crystal & space group & functional & result \\
\hline
silver bismuth telluride AgBiTe$_{2}$ & Pnma & r2SCAN+rVV10 shifted to the HSE06 gap & refractive index extrapolated to infinite wavelength 4.07; ion-clamped dielectric constant 16.6; optical constant n at 589 nm 5.49; optical birefringence (λ → ∞) 0.245; optical birefringence at 589 nm 0.402; threshold energy for direct absorption of 1 per micrometer 1.44 eV \\
cerium yttrium plutonium oxide CeY$_{2}$PuO$_{8}$ & Pmmm & r2SCAN shifted to the HSE06 gap & index of refraction along a at a wavelength of 589 nm 3.18; refractive index n along [010] at λ = 589 nm 2.62; real part of the refractive index for E ∥ c at 589 nm 3.24 \\
Ba-Zn-Sn-Bi compound BaZn$_{2}$SnBi & P4/nmm & r2SCAN+rVV10 & imaginary part of the interband dielectric function at 3 eV 18; imaginary part of the interband dielectric function at 5 eV 6.0 \\
lanthanum rhodium platinum phosphide La$_{2}$Rh$_{3}$PtP$_{4}$ & P-4m2 & r²SCAN & formation enthalpy -1.21 eV per atom \\
Nb$_{2}$Sm$_{4}$Na$_{2}$K$_{2}$O$_{13}$ & C2/c & r²SCAN & bulk/shear modulus ratio 1.96; longitudinal acoustic velocity 5.35 km/s; v$_{t}$ 2.95 km/s; average sound velocity 3.29 km/s; Debye temperature 398 K; amorphous limit of the lattice thermal conductivity 1.0 W/m-K \\
RbSbBrF$_{3}$ & P-1 & r2SCAN shifted to the HSE06 gap & threshold energy for direct absorption of 1 per micrometer 4.94 eV; theoretical onset energy in excess of the band gap E$_{g}$ 0.17 eV; threshold energy for direct absorption of 10 per micrometer 5.06 eV; α$_{direct}$ at λ = 589 nm 0.00 per μm; η$_{max}$ of an ideal 0.5 μm thick solar cell (direct transitions only) 0.0 % \\
zirconium iron carbide ZrFeC & P-62m & r²SCAN & average volume per atom 11.6 Å³/atom \\
Ti4Ta2NbMo2 & P-1 & r²SCAN & reflection dip wavelength λ$_{dip}$ 510 nm; minimum reflectance of the dip 50 % \\